aqueous cleavage of the Si-O bond of SiH(SiH3)2-OH (a cluster model of silicon) by acid hydrolysis with H3O⁺, explicit solvation by 3 further H2O, 1 mol dm⁻³ etchant, by an associative mechanism / ωB97M-V/SMD//B3LYP-D4 (remark: this method missed its lab check; probably too high, as the hydronium must stay beside the bond) / Gibbs energy barrier at 25 °C (largest rise from the reactants or any minimum reached first) 53.6 kJ/mol / log10 of the Eyring rate per bond in s⁻¹ (25 °C, 1 mol/L of etchant) 3.4 / log10 of the second-order Eyring rate constant per bond in L mol⁻¹ s⁻¹ (25 °C, dilute limit) 3.4